Computed values

When [Co(C$_2$H$_7$NO)(H$_2$O)$_4$]³⁺ dissolved in water (octahedral, singlet, ligand bound by 1 alcohol OH and 1 amine N, protonated at coordinated alcohol O; ligand, in any protonation state: ethanolamine) is calculated with ωB97M-V/SMD//B3LYP-D4 with no outer waters, the Wiberg bond order from Co to the ligand's alcohol OH is 0.36, the ligand amine N–Co Wiberg bond order is 0.54, the lowest Co–OH2 Wiberg bond index is 0.28 and the max. WBI(Co–OH2) is 0.35.